Simulation summary

Within r2SCAN meta-GGA, hexagonal YRh$_{2}$Sn (P6$_{3}$/mmc) is found to have a mean density of states in a window of roughly ±0.4 eV centred on E$_{F}$ of 0.703 states/eV per atom.